Calculated properties

The recoil ejection of Hf from the surface of (-111) surface of monoclinic HfO2, originally clean, then dosed with 0.8 HF per nm² (kick along the outward normal to the Hf atom, which has 6 Hf-O and 1 Hf-F bonds to the surface and lies 1.71 Å below the highest atom, 1.31 nm² cell at 0 K) was studied in r²SCAN+rVV10 on r²SCAN geometries (remark: not checked against measurements), where its ΔE for removal of neutral Hf to infinity (all atoms frozen) equals 26.42 eV.

Within HSE06, Al on Ge's site in free-standing monolayer GeS (puckered) (remark: a lower bound, as the guest's own compounds aren't counted; not checked against measurements) is found to have an E_f (q = 0, Ge-rich, μ_Al = μ(fcc Al)) of -0.72 eV and an E_f (q = 0, S-rich, μ_Al = μ(fcc Al)) of -1.17 eV.

A gain peak (mostly the antisymmetric C-H stretch of CH3 bonded to Si) in the infrared difference spectrum (after less before, reacting groups only, field normal to the surface, 20 cm-1 line width) of the step SiMe3(NMe2) → SiMe3* + NMe2* on bare GaAs(110) (1.4 nm² cell) was studied in r²SCAN+rVV10 (remark: the product may have lower forms), where its harmonic wavenumber equals 3081 cm-1.

One impact of a neutral 5 eV H atom on clean (100) surface of Si0.5Ge0.5 with a p(2×2) arrangement of buckled dimers (incident along the normal, on a line that passes 0.80 Å from Ge at the top and 1.81 Å from Ge 1.5 Å below the top, slab at 0 K) was studied in r²SCAN molecular dynamics (remark: the error in the total energy is over a tenth of the energy lost; one trajectory, not a mean), where its final kinetic energy Ek of the atoms left behind after a 98 fs simulation equals 0.10 eV, its end-of-run PE gain (after 98 fs) equals 0.17 eV and its accumulated damping loss E_damp to the surrounding solid at the last time step (t = 98 fs) equals 0.01 eV.